indium aluminum phosphide (In₂AlP₃) (space group Pm), neutral point defect V_P (site 6 of 6), vs. pure elements, 24 atoms/cell | r2SCAN meta-GGA | E_form 3.49 eV
Rh3Ga4 (space group R-3m), neutral Ga vacancy (11-fold site), 28-atom cell, Rh-rich | GGA-PBEsol | E_form 1.21 eV
In3GaS4 (space group Pm), neutral In vacancy (site 1 of 3), 32-atom cell, from the pure elements | HSE06 hybrid DFT (remark: doubtful: it includes the strain energy of another functional's geometry) | E_form 3.88 eV
Sr2Zn6Sn3 (space group P31m), neutral Sr-on-Sn antisite, 33-atom cell, from the pure elements | PET-OMat-S (machine-learned potential) | E_form 1.07 eV
In₃PSb₂ (space group P3̄m1), neutral point defect Inᵢ, vs. pure elements, 24 atoms/cell | GGA-PBEsol | E_form 1.14 eV
WRh7 (space group Fm-3m), neutral B interstitial, 32-atom cell, Rh-rich | mBEEF (remark: doubtful: it includes the strain energy of another functional's geometry) | E_form -0.03 eV
Sn₃GeO₈ (space group Cm), neutral point defect Ge_Sn (site 3 of 3), vs. pure elements, 36 atoms/cell | SCAN+rVV10 (remark: doubtful: it includes the strain energy of another functional's geometry) | E_form 0.18 eV
NaAg₂SbBr₆ (space group R3), neutral point defect Na_Ag (site 2 of 2), vs. pure elements, 30 atoms/cell | HSE06 hybrid DFT (remark: doubtful: it includes the strain energy of another functional's geometry) | E_form -2.41 eV
gallium aluminum nitride (Ga₃Al₄N₇) (space group C2/m), neutral point defect V_Ga (site 2 of 2), vs. pure elements, 42 atoms/cell | DFT-LDA (remark: doubtful: it includes the strain energy of another functional's geometry) | E_form 4.77 eV
BaAg2ZnF8 (space group P-1), neutral F interstitial, 36-atom cell, from the pure elements | HSE06 hybrid DFT (remark: doubtful: it includes the strain energy of another functional's geometry) | E_form -0.91 eV
Sc-Pt-Zn compound Sc₂Pt₉Zn (space group P4/mmm), neutral point defect V_Pt (site 4 of 4), vs. pure elements, 24 atoms/cell | MACE-MPA-0 (machine-learned potential) | E_form 1.42 eV
Ga₆AlP₄As₃ (space group Imm2), neutral point defect As_Ga (site 2 of 6), vs. pure elements, 28 atoms/cell | SevenNet-0 (machine-learned potential) | E_form 1.25 eV
Hg3Zn3S2Se4 (space group P3m1), neutral Hg-on-Zn antisite (site 3 of 3), 48-atom cell, from the pure elements | HSE06 hybrid DFT | E_form 1.22 eV
Ti-Ta-Ru compound Ti₅TaRu₆ (space group Immm), neutral point defect Ru_Ti (site 1 of 3), vs. pure elements, 24 atoms/cell | r2SCAN meta-GGA | E_form 2.75 eV
Y-Ru-Ir compound Y₄RuIr (space group C2/c), neutral point defect V_Ru, vs. pure elements, 24 atoms/cell | PET-OMat-S (machine-learned potential) | E_form 1.64 eV
Sc-Zr-Ru compound ScZrRu₂ (space group Fm3̄m), neutral point defect Zr_Ru, vs. pure elements, 32 atoms/cell | PET-OMAD-S (machine-learned potential) | E_form 2.25 eV